Formula	Case	Method	Remark	Result
P-4m2 InAlP<sub>2</sub> doped with 6.8×10^20 cm^-3 S on P sites (3.12% substitution)	periodically doped ordered alloy, neutral impurities, r2SCAN cell parameters from before doping, excluding SOC	LAK on r²SCAN geometries	not checked against measurements	rms electron–impurity matrix element times supercell volume at momentum transfer 1.11 Å⁻¹, 0.14 eV from the band edge 64 eV Å³
rhombohedral (R3m) InGaZnO<sub>4</sub> in which 1.56% of the O is replaced by Se ([Se] = 7.7×10²⁰ cm⁻³)	Ga/Zn layer-ordered crystal, charge-neutral dopants repeated periodically, Ga_1Zn_3-coordinated site of symmetry 3m, cell at the pristine-host r2SCAN lattice, spin-orbit omitted	r2SCAN	not checked against measurements; another form is close in energy, and other methods may prefer it	rms electron–impurity matrix element times supercell volume at momentum transfer 0.60 Å⁻¹, 1.09 eV from the band edge 8 eV Å³